DFT results

hybrid DFT (HSE06) run on ordered In0.25Al0.75P (space group #215), Cd(In), an ordered alloy finished: shortest Cd–P separation, defect charge 0 = 2.50 angstrom, off-center displacement of Cd (charge state 0) = 0.06 angstrom, shortest Cd–P separation, defect charge -1 = 2.52 angstrom, off-center displacement of Cd (charge state -1) = 0.01 angstrom